{"compound": "TiVO₄", "space_group": "No. 119", "system": "(110) in-plane biaxial strain of +1.5%", "method": "PBE", "N(E) within ~0.2 eV of E_F [states/eV per atom]": 0.516, "spin polarisation near the Fermi level [%]": 95.88, "maximum local spin moment [μ_B]": 0.969}
{"compound": "IrPdNi2Si2Ge2", "space_group": "Pm", "method": "LDA", "N(E) within ~0.2 eV of E_F [states/eV per atom]": 0.302}
{"compound": "GaTaSe4", "space_group": "P2/m", "method": "rev-vdW-DF2", "N(E) within ~0.2 eV of E_F [states/eV per atom]": 0.281}
{"compound": "B2 ScAg", "method": "LDA", "N(E) within ~0.2 eV of E_F [states/eV per atom]": 0.843, "avg. Fermi velocity v_F [10⁵ m/s]": 4.432}